Li2Sn3Ti6Zn (space group #12) was studied in PBEsol, where its average distance between Zn and its 12 nearest neighbours equals 2.872 Å and its average distance between Li and its 12 nearest neighbours equals 2.876 Å.
Within r2SCAN, Cd2Pt6Rh3Zn (space group #12) is found to have an average distance between Zn and its 12 nearest neighbours of 2.757 Å and an average distance between Cd and its 12 nearest neighbours of 2.791 Å.
Within PBEsol, V2Al5Zn (space group Cmmm) is found to have an average distance between Zn and its 12 nearest neighbours of 2.729 Å.
Within PBEsol, Au3CuNi6Zn2 (space group #12) is found to have an average distance between Zn and its 12 nearest neighbours of 2.610 Å and an average distance between Cu and its 12 nearest neighbours of 2.603 Å.
Hf2ZnGa5 (space group Cmmm) was studied in r2SCAN, where its average distance between Zn and its 12 nearest neighbours equals 2.879 Å.